Pd<sub>2</sub>Si(10-10) [P-62m]/CaZnF<sub>4</sub>(101) [I4<sub>1</sub>/a] Schottky contact
functional: r2SCAN+rVV10 with HSE06 band edges
remark: this method failed a lab check: a barrier's change between two metals on one substrate
barrier height Φ<sub>Bn</sub>: 2.70 eV
barrier height Φ<sub>Bp</sub>: 5.13 eV

CuS(0001) [P6<sub>3</sub>/mmc]/InGaAs<sub>2</sub>(100) [P-4m2] [zincblende (110)] Schottky contact
functional: r2SCAN+rVV10 with HSE06 band edges
remark: this method failed a lab check: a barrier's change between two metals on one substrate
barrier height Φ<sub>Bn</sub>: 0.37 eV
barrier height Φ<sub>Bp</sub>: 0.19 eV

MgEr on Cd2SeTe(001)
functional: r2SCAN with HSE06 band edges
remark: this method failed its lab check; 4f levels left out
barrier height Φ<sub>Bn</sub>: -0.36 eV

amorphous Zr<sub>0.1</sub>Ti<sub>0.9</sub>O<sub>2</sub>/MoS<sub>2</sub> monolayer
functional: r2SCAN with hybrid band edges
remark: a learned potential made the glass; this method failed its lab check
electron tunneling barrier: 0.422 eV

Bi<sub>2</sub>Te<sub>3</sub> monolayer contacted by Pb(111)
functional: r2SCAN+rVV10 with HSE06 band edges
remark: this method failed a lab check: a barrier's change between two contacts, against spectra
barrier height Φ<sub>Bn</sub>: -0.923 eV
barrier height Φ<sub>Bp</sub>: 1.361 eV

amorphous Si<sub>0.2</sub>Ti<sub>0.8</sub>O<sub>2</sub>/SiGe
functional: r2SCAN with hybrid band edges
remark: a learned potential made the glass; this method failed its lab check
electron tunneling barrier: 0.961 eV

CuS(0001) [P6<sub>3</sub>/mmc]/AlF<sub>3</sub>(10-11) [R-3c] Schottky contact
functional: r2SCAN+rVV10 with HSE06 band edges
remark: this method failed a lab check: a barrier's change between two metals on one substrate
barrier height Φ<sub>Bn</sub>: 2.35 eV
barrier height Φ<sub>Bp</sub>: 8.39 eV

Bi<sub>2</sub>Se<sub>3</sub> monolayer contacted by Pt(110)
functional: r2SCAN+rVV10 with HSE06 band edges
remark: the sheet didn't stay whole; this method failed a lab check: a barrier's change between two contacts, against spectra
barrier height Φ<sub>Bn</sub>: -0.657 eV

Im-3m Ra(110) on I-43d Bi4Ge3O12(110)
functional: r2SCAN+rVV10 with HSE06 band edges
remark: this method failed a lab check: a barrier's change between two metals on one substrate
barrier height Φ<sub>Bn</sub>: 0.74 eV

Rh(001) on YAlO3(010) (orthorhombic perovskite structure)
functional: r2SCAN+rVV10 with HSE06 band edges
barrier height Φ<sub>Bn</sub>: 3.76 eV

Ca contact on InAlP<sub>2</sub>(001)
functional: r2SCAN with HSE06 band edges
remark: this method failed a lab check: a barrier's change between two contacts on one III–V crystal; this method failed a lab check: a barrier's change between two nitrides or other such compounds on Si or Ge
barrier height Φ<sub>Bn</sub>: 0.28 eV

BiOCl monolayer contacted by Ti<sub>2</sub>CCl<sub>2</sub>
functional: r2SCAN+rVV10 with HSE06 band edges
remark: this method failed a lab check: a barrier's change between two contacts, against spectra
barrier height Φ<sub>Bn</sub>: -0.097 eV